r²SCAN run on K3O8P2Sr (C2/m, no. 12) finished: magnetic moment per atom = 0.00 μ_B/atom
r2SCAN+U run on LaCrF6 (R-3m) finished: magnetic moment per atom = 0.38 μ_B/atom